hydroxylated α-cristobalite SiO$_2$(101) (single silanols, 4.9 OH/nm²), O atom (in C4H12NO3Si; bonded to H and O; donating an H bond to O) of the adsorbed product of the step O-SiMe2(NMe2)* + O3 → O-SiMe(NMe2)(CH2-OOOH)* (earlier: SiMe2(NMe2)2 binds at O-H and loses NMe2 as HNMe2), coverage 0.61 per nm²; r2SCAN ΔSCF on r2SCAN+rVV10 geometries (remark: not checked against measurements; the product may have lower forms); O 1s core-level shift in the initial-state approximation (referenced to O bonded to O in gas-phase O$_3$): -0.94 eV
As dangling bond (backed by one As, one Ga and one In) with added F near the interface of Al2O3 on As-terminated In0.5Ga0.5As(001), 0.9 Å into the In0.5Ga0.5As from interface 1, the upper As-terminated (001) face of In0.5Ga0.5As against Al2O3; hybrid DFT (HSE06) (remark: one site in one model; the passivant doesn't stay bonded at the defect; the defect moves or rebonds away from this site); M$_{tot}$ (spin) for charge state 0: 0.00 Bohr magnetons; length of the shortest bond formed by the F atom, with Al, charge state 0: 1.69 Å; net atomic charge on the F atom from IAO population analysis, charge state 0: -0.59 e
a-In-Zn-O (cation ratio In:Zn = 1:1), In atom (neighbours O at 2.05, 2.07, 2.09 and 2.10 Å; nearest metal Zn at 3.12 Å; 2.29 Å from the defect) at an O vacancy (charge +2; the missing O was bonded to 2 In and 2 Zn; nearest metals Zn at 2.1 Å, In at 2.3 Å, In at 2.5 Å, Zn at 3.0 Å and Zn at 3.1 Å); r2SCAN ΔSCF (remark: not checked against measurements; a learned potential made the glass; without the cell's charged background, about 0.2 eV higher per unit of positive charge); In 3d chemical shift in binding energy, referenced to the average of all In sites in the defect-free film: 0.37 eV
AlN (10-10) face with all top aluminum sites singly occupied by NH$_2$ and all top nitrogen sites singly occupied by hydrogen, surface N atom (bonded to H and Al, and to Al of the adsorbate; accepting an H bond from N; 0.2 Å below the adsorbate-free surface's top heavy atom) beside the adsorbed product of the step N-H* + N-AlEt2* → (N)2AlEt* + C2H6 (earlier: AlEt3 monomer binds at N-H and loses Et as C2H6), coverage 1.08 per nm²; r2SCAN on r2SCAN+rVV10 geometries (remark: the product may have lower forms); ground-state Bader charge of N: -1.92 e; atoms-in-molecules (AIM) charge on N with the core vacancy present and its charge counted: -1.51 e
otherwise H-covered Si(110), band of the bend of H bonded to Ge and Si (the higher in wavenumber of 2 such; one mode per cell) at the reacting site after the step GeH3* → GeH* + H2(g) (at two bonded surface atoms (Si-GeH3 and Si-H)), 1.3 nm² cell; DFT (PBEsol) (remark: not checked against measurements; the product may have lower forms; rough, from few k-points); integrated IR absorption intensity per cell, summed over both in-plane polarisations: 360 km/mol
Nb$_5$Ge$_3$B in P6$_3$/mcm, hexagonal, r2SCAN structure; PBEsol + Boltzmann transport with a constant mean free path (remark: not checked against measurements); transverse Lorentz-force magnetoresistance Δρ/ρ (mean over three axes, B × MFP = 100 T nm): 4.6 %; transverse Lorentz-force magnetoresistance Δρ/ρ (mean over three axes, B × MFP = 1000 T nm): 88 %; longitudinal orbital magnetoresistance Δρ/ρ at Bℓ = 100 T nm, averaged over three axes: 2.3 %; longitudinal orbital magnetoresistance Δρ/ρ at Bℓ = 1000 T nm, averaged over three axes: 29 %
gas-phase silylation Pt(MeCp)(CH3)3 + SiH2Cl2 → Pt(SiHCl2)(MeCp)(CH3)2 + CH4; PBE0-D3(BJ) on a saddle from the learned potential OrbMol-v2 (remark: not checked against measurements; DFT didn't confirm this saddle); ΔE$_{el}$(separated reactants → TS) for step 1 of 2 on the singlet potential energy surface: 106.5 kJ mol⁻¹
MoO(PhEt) adsorbed on Mo(111), PhEt: ethylbenzene; rev-vdW-DF2; q$_{Bader}$(ads): -1.31 e; ΔΦ (after minus before adsorption) at one adsorbate per 1.55 nm²: -0.35 eV; highest-frequency harmonic mode of the adsorbate: 3099 cm⁻¹